First-principles data

Mg6AgAu3 [P21/m]
functional: r²SCAN
Ag 4d projected DOS at the Fermi level (states/eV per Ag atom): 0.024
Au 5d projected DOS at the Fermi level (states/eV per Au atom): 0.041

Ca5Sn2P6 [Pbam]
functional: r²SCAN
tin 5s occupation number per atom: 1.2
normalized first moment of the occupied Sn 5s projected density of states about the VBM: -8.68 eV
tin 5p occupation number per atom: 2.4
phosphorus 3p occupation number per atom: 4.4
normalized first moment of the occupied P 3p projected density of states about the VBM: -2.15 eV

Ta3V3Sb2 [R32]
functional: r²SCAN
DOS at EF with SOC: 0.38 per eV per atom

cubic perovskite AgNiF3
functional: HSE06
calculated band-gap energy: 3.62 eV

ScRhIrSi2 [I-4m2]
functional: r²SCAN
CIELAB lightness L*: 77
CIELAB a*: -4
CIELAB b* (+ yellow, − blue): 8
CIE 1976 a,b chroma: 9

Y5As2O10Br [C2/m]
functional: r²SCAN
minimum As–O interatomic distance: 1.75 Å
minimum Y–O interatomic distance: 2.21 Å
minimum As–Br interatomic distance: 3.12 Å

La2MgWO6 [P-1]
functional: r²SCAN+U
unsigned quadrupole coupling constant (QCC) of Mg: 3.42 MHz
highest zero-field quadrupole resonance frequency of the Mg nuclei: 0.963 MHz
principal EFG component Vzz at the W site: -18.2 ×10²¹ V/m²
tungsten electric field gradient (EFG) asymmetry parameter: 0.62

Mg8In2Ga3 [Cmmm]
functional: r²SCAN
principal EFG component Vzz at the In site: 2.37 ×10²¹ V/m²
indium electric field gradient (EFG) asymmetry parameter: 0.06
unsigned quadrupole coupling constant (QCC) of In: 44.2 MHz
highest zero-field quadrupole resonance frequency of the In nuclei: 7.36 MHz

RbNa2LiF4 [Cmcm]
functional: r²SCAN with spin–orbit coupling
VB spin splitting: 0.00 meV
spin-splitting parameter α of the valence band: 0.00 eV Å
conduction-electron spin splitting: 0.00 meV
spin-splitting parameter α of the conduction band: 0.00 eV Å

Sr6RhCu [P-31c]
functional: r²SCAN
ΔHf: -0.10 eV/atom

BaCaGa4O8 [Imm2]
functional: GW (G₀W₀@r²SCAN)
calculated band-gap energy: 5.81 eV

CuTi3Sn2(PO4)6 [P1]
functional: r²SCAN+U
E_hull: 42 meV atom⁻¹
calculated density: 3.61 g cm⁻³
ΔEf with SOC: -2.519 eV/atom